DFT results

| compound | case | theory | remark | C_Q(⁷¹Ga) [MHz] |
|---|---|---|---|---|
| amorphous InGaZnO4 of low density (5.53 g/cm³) | Ga atom (bonded to 4 O; 2.65 Å from the defect) at interstitial H (charge -1; as H on metal; nearest metals Zn at 1.8 Å, In at 1.9 Å, Ga at 2.6 Å, Zn at 2.7 Å and Ga at 3.4 Å) | LAK on r2SCAN geometries | such values missed their lab check; a learned potential made the glass; usually not the lowest form at this charge | -23.1 |